Calculated properties

Compound	Symmetry	System	Method	Result
Fe2O(PO4)	C2/c	transition: Néel	r²SCAN+U fit to orders	Weiss constant from a fit to ordered spin states 120 K
Fe10Ni7O24	C2/m	transition: Curie	r²SCAN fit to orders	Weiss constant from a fit to ordered spin states -1181 K
VSc3O6	R-3	-	r²SCAN+U fit to orders	Weiss constant from a fit to ordered spin states 2 K; mean-field Curie temperature from energy mapping 2.0 K